| Formula | Symmetry | experiment | Functional | Poisson's ratio (Hill average) | Longitudinal speed of sound in a polycrystal [km/s] | Transverse speed of sound in a polycrystal [km/s] | Elastic Debye temperature [K] |
|---|---|---|---|---|---|---|---|
| V3PtN | Pm-3m | - | BEEF-vdW | 0.287 | 6.405 | 3.502 | 504.4 |
| Ni3AuO | Pm-3m | - | WC | 0.384 | 4.916 | 2.136 | 321.5 |
| cubic CaSiO3 perovskite | Pm-3m | CaSiO3 (wollastonite, P-1): longitudinal speed of sound 7.48 km/s, transverse speed of sound 4.26 km/s, Debye temperature 594 K (from elastic constants) | HISS | 0.219 | 10.77 | 6.462 | 1025 |
| Y3GaO | Pm-3m, no. 221 | - | r2SCAN meta-GGA | 0.260 | 5.308 | 3.024 | 365.0 |